Simulation summary

Mo2W3Si10 (I4/mmm, tetragonal), antimony incorporated on the silicon sublattice (site 2 of 5), Sb doping level: 2.5% by HSE06 hybrid DFT => electronic density of states near the Fermi level (within about 0.4 eV) 0.077 states/eV per atom
Pd2Si (P31m, trigonal), platinum incorporated on the palladium sublattice (4-fold site), 1 out of 18 by HSE06 hybrid DFT => electronic density of states near the Fermi level (within about 0.4 eV) 0.173 states/eV per atom
D019 GaFe3 by N12 => electronic density of states near the Fermi level (within about 0.4 eV) 0.877 states/eV per atom, spin polarization near the Fermi level -18.84 %, maximum site-projected spin moment 2.204 Bohr magnetons [observed: GaFe3 (Fm-3m): ordered moment = 2.18 μB (for Fe, 298 K, site D)]
Mo5RuAgAl (Pmm2), neutral Ag vacancy, 32-atom cell by HSE06 hybrid DFT (remark: doubtful: the average over energy may be far from the value at the Fermi level itself, and can even change the other way) => electronic density of states near the Fermi level (within about 0.4 eV) 0.478 states/eV per atom
Zn9Mg2Ca (C2/m, monoclinic), mercury incorporated on the zinc sublattice (site 2 of 3), 1 out of 27 by r2SCAN meta-GGA => electronic density of states near the Fermi level (within about 0.4 eV) 0.267 states/eV per atom
In3SbSe2 (I4/mmm, tetragonal), neutral antimony-on-indium antisite defect (next to 1 Sb and 5 Se), calculated in a cell of 30 atoms by DFT (PBEsol) => electronic density of states near the Fermi level (within about 0.4 eV) 0.323 states/eV per atom
AlAu4ScMg2 (R-3m, rhombohedral), neutral aluminum vacancy, calculated in a cell of 32 atoms by r2SCAN meta-GGA => electronic density of states near the Fermi level (within about 0.4 eV) 0.400 states/eV per atom
A15 AuTa3 by BEEF-vdW => electronic density of states near the Fermi level (within about 0.4 eV) 1.124 states/eV per atom
WC-type ZrTe by r²SCAN-L => electronic density of states near the Fermi level (within about 0.4 eV) 0.270 states/eV per atom
MgLa2 (I4/mmm) by r²SCAN-L => electronic density of states near the Fermi level (within about 0.4 eV) 1.270 states/eV per atom
Cu4TeSe5 (Pmmn, orthorhombic), phosphorus incorporated on the selenium sublattice (next to 4 Cu), 1 out of 20 by HSE06 hybrid DFT => electronic density of states near the Fermi level (within about 0.4 eV) 0.449 states/eV per atom
Ga5In2GeP2Sb6 (P1, triclinic), dopants far apart by vdW-DF-C09 => electronic density of states near the Fermi level (within about 0.4 eV) 0.151 states/eV per atom
TaSiGe (Fmm2) by DFT (PBEsol) => electronic density of states near the Fermi level (within about 0.4 eV) 0.278 states/eV per atom, energy relative to the composition-weighted average of TaGe2 and TaSi2 in their I4/mmm forms 18.99 meV atom⁻¹
W2RuNi (P4/mmm), Ir substituting for Ru, 1 in 8 by HSEsol => electronic density of states near the Fermi level (within about 0.4 eV) 0.403 states/eV per atom
Al3MgSr (I-4m2, tetragonal), neutral magnesium-on-aluminum antisite defect (4-fold site), calculated in a cell of 45 atoms by r2SCAN meta-GGA => electronic density of states near the Fermi level (within about 0.4 eV) 0.289 states/eV per atom
AlIn2F6 (C2/m, monoclinic) by WC => electronic density of states near the Fermi level (within about 0.4 eV) 0.058 states/eV per atom
Al3MoSc4 (I4/mmm, tetragonal), neutral scandium-on-aluminum antisite defect (8-fold site), calculated in a cell of 32 atoms by DFT-LDA => electronic density of states near the Fermi level (within about 0.4 eV) 0.690 states/eV per atom
Mg4Ir2GeSi (P-6m2) by HSE06 hybrid DFT => electronic density of states near the Fermi level (within about 0.4 eV) 0.195 states/eV per atom
La5As4Sb (Immm), neutral Sb vacancy, 50-atom cell by HSE06 hybrid DFT => electronic density of states near the Fermi level (within about 0.4 eV) 0.173 states/eV per atom
Mo2WNbSi8 (P4/mmm, tetragonal) by r²SCAN-L => electronic density of states near the Fermi level (within about 0.4 eV) 0.206 states/eV per atom
Al2Pd4TiHf (P-6m2, hexagonal), gallium incorporated on the aluminum sublattice, 1 out of 8 by HSE06 hybrid DFT => electronic density of states near the Fermi level (within about 0.4 eV) 0.450 states/eV per atom
CoFeZr4 (I422, tetragonal), hafnium incorporated on the zirconium sublattice, 1 out of 16 by r²SCAN+SOC => electronic density of states near the Fermi level (within about 0.4 eV) 0.929 states/eV per atom
Cr2Ti (Fd-3m, cubic) by r²SCAN+rVV10 => electronic density of states near the Fermi level (within about 0.4 eV) 0.598 states/eV per atom
Al9LaCa2 (R-3m, rhombohedral), barium incorporated on the lanthanum sublattice, 1 out of 4 by r2SCAN meta-GGA => electronic density of states near the Fermi level (within about 0.4 eV) 0.418 states/eV per atom
ZnFeLa2C (P4/mmm, tetragonal), cadmium incorporated on the zinc sublattice, 1 out of 6 by r2SCAN meta-GGA (remark: doubtful: the cells may be in different spin or electronic states, so their differences needn't come from the stated change) => electronic density of states near the Fermi level (within about 0.4 eV) 0.695 states/eV per atom
Rh4TiCa2As3 (P-4m2, tetragonal) by HSEsol => electronic density of states near the Fermi level (within about 0.4 eV) 0.411 states/eV per atom
GeSi6C (Pmm2, orthorhombic), tin incorporated on the silicon sublattice (site 1 of 6), 1 out of 48 by r²SCAN+SOC => electronic density of states near the Fermi level (within about 0.4 eV) 0.059 states/eV per atom
Ga2CuTe4 (P-42m, tetragonal), neutral tellurium vacancy, calculated in a cell of 28 atoms by r2SCAN meta-GGA => electronic density of states near the Fermi level (within about 0.4 eV) 0.379 states/eV per atom
Sc4Pd2CuIn (R-3m), neutral In-on-Pd antisite, 32-atom cell by optB88-vdW => electronic density of states near the Fermi level (within about 0.4 eV) 0.787 states/eV per atom
NbTa5Ti2 (I4/mmm, tetragonal), neutral tantalum-on-niobium antisite defect, calculated in a cell of 32 atoms by HSE06 hybrid DFT => electronic density of states near the Fermi level (within about 0.4 eV) 1.213 states/eV per atom
HfMoPt4Si6 (Pm), Ge substituting for Si (next to 2 Hf, 2 Mo and 2 Pt), 1 in 12 by r2SCAN meta-GGA => electronic density of states near the Fermi level (within about 0.4 eV) 0.266 states/eV per atom
Pd4Pt2Y2B (I4/mmm, tetragonal), neutral boron vacancy, calculated in a cell of 36 atoms by r2SCAN meta-GGA => electronic density of states near the Fermi level (within about 0.4 eV) 0.228 states/eV per atom